First-principles data

β-Si3N4 [P63/m], interstitial Pt, net spin 0 μB at charge +2 and 1 μB at charge +1 by r2SCAN + one-dimensional multiphonon theory with HSE06 coupling (remark: the spin is unsure; a lower electronic state was found; such values missed their lab check badly, and real capture can be far faster) => hole-capture cross section of the +1 charge state at room temperature, direct multiphonon process 9.9e-22 cm²
α-cristobalite SiO2(101) with 4.9 single silanols per nm², band of the O-H stretch of hydrogen-bonded OH bonded to Si (the lower in wavenumber of 2 such; one mode per cell) at the reacting site after the step O-H* + HfCp(NMe2)3 → O-Hf(C5H5)(NMe2)2* + HNMe2, 1.6 nm² cell by rev-vdW-DF2 (remark: such values missed their lab check in r2SCAN+rVV10; the product may have lower forms) => harmonic vibrational frequency 2405 cm⁻¹
Y–Sc co-doped polar o-phase HfO$_{2}$ (Pca2_1) with Y on 6.25% and Sc on 6.25% of cation sites, compensated by vacancies on 3.12% of O sites, mechanically free, single Hf$_{28}$Y$_{2}$Sc$_{2}$O$_{62}$ SQS, monodomain, long axis as 1, polarization as 3, sign of P taken from the fluorite reference by r2SCAN+rVV10 (remark: not checked against measurements) => elastic tensor component C$_{44}$ 83 GPa, elastic tensor component C$_{55}$ 79 GPa, elastic tensor component C$_{66}$ 112 GPa
the reaction CH2CH* → CH2* + CH* on Si-terminated IrSi(011) (axes b < a < c) by harmonic transition-state theory on r2SCAN+rVV10//rev-vdW-DF2 (remark: the same calculation in rev-vdW-DF2 missed its lab check on barriers) => log10 of the forward rate constant in s⁻¹ at 200 °C -3.5, log10 of the forward rate constant in s⁻¹ at 300 °C -0.6, log10 of the forward rate constant in s⁻¹ at 400 °C 1.5, log10 of the backward rate constant in site⁻¹ s⁻¹ at 300 °C and unit coverages 6.2
gas-phase reaction Al(C2H5)2Br → Al(C2H5)2 + Br by rev-vdW-DF2//PBE0-D3(BJ) (remark: not checked against measurements) => molar enthalpy of reaction at 298 K 425.9 kJ mol⁻¹
amorphous 10:1:1 indium-gallium-zinc oxide, O atom (bonded to 4 In; 3.19 Å from the defect) at interstitial H (charge -1; as a hydroxyl; nearest metals In at 2.4 Å, In at 2.5 Å, In at 2.6 Å, In at 2.7 Å and In at 2.9 Å) by LAK on r2SCAN geometries (remark: such values missed their lab check; a learned potential made the glass; the structure isn't a minimum in HSE06; it may ionize in a larger cell; metals trap two of the electrons, and in HSE06 such forms are almost never as stable as charge +1; includes a lasting rearrangement of the glass) => ¹⁷O quadrupolar coupling constant C_Q 3.22 MHz
pristine Ru(0001), surface Ru atom (bonded to 9 Ru, and to O and C of the adsorbate; level with the adsorbate-free surface's top heavy atom) beside reacted tricarbonyl(2,3-dimethylbutadiene)ruthenium (split into C8H10O2Ru (on Ru) and CO (on Ru)), adsorption density 0.99 nm⁻² by RPBE ΔSCF on r2SCAN+rVV10 geometries (remark: its lab check passed, but had no case like this; other products may be lower) => Ru 3d5/2 core-electron binding energy (CEBE) from E$_{F}$ on a scale anchored to one measured line 279.87 eV, ΔBE(Ru 3d5/2) vs. the substrate peak -0.13 eV
aqueous conversion of [Ti(H2O)7]⁴⁺ (capped trigonal prismatic, singlet) to [Ti(H2O)8]⁴⁺ (square antiprismatic, singlet), balanced with H2O(l) by r2SCAN-D4/SMD//B3LYP-D4 with no outer waters (remark: not checked against measurements) => standard free energy change ΔG° at 25 °C 2.9 kJ mol⁻¹
monoclinic HfO2 [P21/c], vacancy of Hf next to a vacancy of O, charge -3, spin 1/2, on the O site with 3 Hf at a mean 2.08 Å, about C1 symmetry, nucleus: Hf with 6 O at 2.04 to 2.24 Å, 3.38 Å from the atom with the most spin by HSE06 (remark: hardly checked against measurements for such a metal; the orbital term is left out, and may be large; the isotropic part lacks core polarization) => ¹⁷⁷Hf A-tensor eigenvalue of smallest magnitude 136 MHz, ¹⁷⁷Hf principal hyperfine coupling constant (middle by magnitude) 143 MHz, largest-magnitude principal value of the ¹⁷⁷Hf hyperfine tensor 174 MHz
oxygen interstitial (O_i) in low-density amorphous InGaZnO$_{4}$, density 4.75 g/cc, site hosting a peroxide (O₂²⁻) unit at defect charge 0, one O lying 2.17 and 2.25 Å from two In atoms, the other 2.09 Å from Zn and 2.16 Å from In by HSE06 (relaxed in HSE06) (remark: a learned potential made the glass; not checked against measurements, and a related check on crystals missed; one site in one model; includes a lasting rearrangement of the glass) => (0/−) acceptor level below the conduction band 0.56 eV, (−/2−) double acceptor level below the conduction band 1.48 eV, (0/2−) transition level above the valence band 1.80 eV, (0/−) acceptor level above the valence band 2.26 eV, (−/2−) double acceptor level above the valence band 1.34 eV
amorphous indium zinc oxide with an atomic In:Zn ratio of 1:1, O atom (neighbours Zn at 1.94 Å (which has 3 O), Zn at 2.03 Å (4 O), Zn at 2.04 Å (4 O), In at 2.10 Å (5 O); 1.7 Å from the defect) at an O vacancy (charge +2; the missing O was bonded to 1 In and 3 Zn; nearest metals Zn at 2.0 Å, Zn at 2.2 Å, Zn at 2.5 Å, In at 2.6 Å and Zn at 3.4 Å), broadening width 1 eV, energies corrected to reproduce the experimental peak in ZnO by r2SCAN with half a core hole (remark: not checked against measurements; a learned potential made the glass) => cross section at the 1st of 3 maxima in the O K-edge NEXAFS spectrum 1.17 Mb, O K-edge absorption cross section at the 2nd of 3 peaks 1.13 Mb, O K-edge XANES peak cross-section (peak 3 of 3) 0.72 Mb
gas-phase dissociative ionization e⁻ + CuCp(py) → Cu(py) + Cp⁺ + 2 e⁻, py: pyridine by B2GP-PLYP-D3(BJ)//ωB97X-D3(BJ) (remark: not checked against measurements) => thermochemical threshold E$_{th}$(0 K) 11.63 eV
gaseous ZnMe(tBu)⁺, doublet, cation of: (tert-butyl)(methyl)zinc by ωB97X-D3(BJ) => E$_{ZPE}$ 4.217 eV
4H-SiC [P63mc], interstitial Fe, 4H polytype, charge -2, no free-carrier scattering, 1e20 defects/cm³ by HSE06 (partly with r2SCAN force constants) + T-matrix and Boltzmann transport (remark: the same calculation in r2SCAN missed its lab check on dopants that give free carriers; the defect's scattering is probably a little low; from a small supercell, whose images affect the defect strongly) => phonon thermal conductivity normal to the c-axis at room temperature 216 W/(m K), lattice thermal conductivity along the c axis at room temperature 190 W/(m K)
F/O/Mo(110) (7.2 F nm⁻² adsorbed after ½ ML O in threefold hollows with 2×1 order), removal of one surface atom as MoO2F2(g), in-plane supercell area: 1.12 nm2 by RPBE//r2SCAN+rVV10 (remark: not checked against measurements; a rebuilt layer, which a real surface needn't reach; an upper bound) => ΔE$_{removal}$ at the most favorable site found, with any ligands drawn from the surface 2.52 eV
amorphous 5:1:6 indium-gallium-zinc oxide, O atom (bonded to 2 In and 1 Zn; 1.56 Å from the defect) at an O vacancy holding two H (charge +2; as one H on metal and a hydroxyl; the missing O was bonded to 1 In, 1 Ga and 1 Zn; nearest metals Zn at 1.7 Å, Ga at 2.0 Å, In at 2.8 Å, Zn at 3.3 Å and Zn at 3.3 Å) by r2SCAN (remark: not checked against measurements; a learned potential made the glass; without the cell's charged background, about 0.2 eV higher per unit of positive charge; with the core hole its sign may differ) => O 1s binding energy shift without final-state effects, relative to the O average in the defect-free film 0.19 eV, initial-state oxygen 1s core-electron binding energy minus that of the same atom without the defect 0.73 eV
bare W(110) surface, reaction AlMe3 → C3H8Al* + H* (by C-H scission; AlMe3 = trimethylaluminium) at a full inhibitor layer of bis(dimethylamino)dimethylsilane (bound by SiMe2(NMe2)2 → SiC4H12N* + C2H6N*; 1.3 per nm²), lateral cell area 1.48 nm², under 10 Pa of gas by transition-state theory on r2SCAN+rVV10 (remark: not checked against measurements; a higher saddle may lie on the way; from a constrained structure, not a true saddle; the top may be a constrained point on the way into the layer; with estimated vibrations) => log10 of the frequency factor for reaction of the adsorbed molecule in s⁻¹ at 250 °C 12.1, base-10 logarithm of the unimolecular rate constant from the adsorbed state in s⁻¹ at 250 °C 5.4
extra Cu atom in organosilicate glass (SiCOH), CH$_{2}$ bridge fraction 25%, q = -1, midgap Fermi level, mean over the most stable site in each supercell by PBEsol on r2SCAN geometries (remark: not checked against measurements; the glass is a bond-switching model) => solution energy relative to bulk Cu 3.30 eV, formation energy with μ_Cu set to the energy of an isolated Cu atom -0.78 eV
Y,Ti-codoped t-ZrO$_{2}$ (P42/nmc) with 12.5% Y and 6.25% Ti on the cation sublattice and 3.12% of O sites vacant for charge compensation, unstressed, disorder represented by a single Zr$_{26}$Y$_{4}$Ti$_{2}$O$_{62}$ quasirandom cell by r2SCAN+rVV10 (remark: the tetragonal cell is distorted, and is tetragonal only on average) => density 5.889 g/cm^3
amorphous TiO$_{2}$ with 4.1 OH per 100 Å² of surface, reaction O-H* + Ru(chd)(CO)3 → O-Ru(CO)3(chd·H)* (Ru(chd)(CO)3 = tricarbonyl(1,3-cyclohexadiene)ruthenium), 1.46 nm² periodic slab model by r2SCAN+rVV10 (remark: not checked against measurements; one patch of a glass that a learned potential made) => adsorbed-product state energy with respect to the isolated reactants -0.99 eV
the gas-phase ligand exchange SiH3N(CH3)2 + SiH2Cl2 → SiH3Cl + SiH2ClN(CH3)2 by PBE0-D3(BJ)//ωB97X-D3(BJ) (remark: not checked against measurements) => enthalpy change from reactants to products at 298 K -19.9 kJ mol⁻¹
clean NiAl(110) slab, F atom (bonded to 2 Al of the surface) of reacted hexafluorobutadiene (split into 2 × F (on Al) and C4F4 (on Al and Ni)), adsorption density 1.08 nm⁻² by r2SCAN on r2SCAN+rVV10 geometries (remark: other products may be lower) => ground-state q$_{Bader}$(F) -0.93 e, final-state Bader charge of F, including the core-hole charge -0.16 e, Bader electron gain ΔN of the adsorbate in response to core ionization (overestimates the transferred charge) 0.32
a-Al$_{2}$O$_{3}$ functionalized with OH at 7.2 groups/nm², Si atom (in Cl2HSi; bonded to H and 2 Cl, and to O of the surface) of reacted SiHCl3 (split into Cl2H2OSi (with OH from the slab, with no bond to the surface) and Cl (on Al)), adsorption density 0.90 nm⁻² by r2SCAN ΔSCF on r2SCAN+rVV10 geometries (remark: not checked against measurements; one small patch, and a learned potential made the glass; the surface is metastable, as it has a lower form; other products may be lower) => E$_{B}$(Si 2p3/2) − E$_{B}$(Si 2p3/2 of gaseous SiHCl$_{3}$, site bonded to H and 3 Cl) -1.53 eV, initial-state part of the Si 2p3/2 shift (relative to Si bonded to H and 3 Cl in gaseous SiHCl3) -0.85 eV, final-state (screening) part of the Si 2p3/2 shift (relative to Si bonded to H and 3 Cl in gaseous SiHCl3) -0.68 eV
gas-phase protolysis RhCp(CO)2 + CH3OH → Rh(CH3O)(CO)2 + CpH by ωB97X-D3(BJ) => reaction entropy change ΔS at 298 K and a pressure of 1 bar 26.1 J/(mol K), zero-point vibrational energy contribution to the heat of reaction -3.9 kJ mol⁻¹